Simulation summary

Within transition-state theory on r²SCAN+rVV10 (no better than guessing on published processes), the initial uptake of bis(acetylacetonato)dioxomolybdenum with no inhibitor on Si(100)-(2×1), with one H on each dimer atom versus amorphous Si3N4 with 4.3 NH2 and 4.3 NH per nm² (precursor pressure at the surface 10 Pa) (remark: this method missed its lab check on sticking probabilities; first steps on ideal surfaces, not a film's selectivity; one patch of a glass that a learned potential made; the limits are for a further step that takes 1 s or no time; the slab has a lower form; this approach missed its lab check on selectivity; uptake on Si3N4 may be too low) is found to have a lower limit of log10 of the uptake rate on H-terminated Si over that on Si3N4 (350 °C) of -4.4 and a upper limit of log10 of the uptake rate on H-terminated Si over that on Si3N4 (350 °C) of -2.7.